First-principles data

r²SCAN predicts that trigonal BaNb$_2$S$_{24}$Sb$_4$Zr$_6$ (No. 162) has an average volume per atom of 29.5 Å³ per atom.

GGA-PBEsol predicts that a (203)-oriented monoclinic Mg$_3$O$_9$Sc$_4$ surface (No. 12) has a γ$_{surf}$ of 1.46 J m⁻².

r²SCAN gives trigonal B$_3$Cu$_2$I$_2$N$_3$ (No. 150) an average volume per atom of 18.0 Å³ per atom.

DD-r²SCANH with spin-orbit coupling gives orthorhombic CdCsPSe$_2$Th (No. 63) an energy by which the lowest direct gap exceeds the band gap with the DD-r2SCANH functional of 0.02 eV.

r²SCAN gives monoclinic GeHgNa$_2$O$_4$ (No. 7) a formation energy from the elements of -1.53 eV per atom.

r²SCAN predicts that orthorhombic NpO$_4$Sr (No. 65) has a net spin moment of 0.00 μB per atom.

GGA-PBEsol predicts that Sc3AsSe (P4/nmm) has a net spin moment of 0.00 μB per atom.

r²SCAN gives HfW7 (Im-3m) a formation energy from the elements of 0.02 eV per atom.

r²SCAN gives LaCo2Al9 (P6/mmm) a formation energy from the elements of -0.42 eV per atom.

r²SCAN gives a (10$\bar{1}$0)-oriented AlC$_3$V$_4$ MAX phase surface a vacuum work function of 4.25 eV.

HSE predicts that tetragonal CsFMgTe (No. 111) has a theoretical E$_g$ of 3.28 eV.

r²SCAN gives cubic Al$_9$Ru$_{16}$Ta$_7$ (No. 225) a formation energy from the elements of -0.81 eV per atom.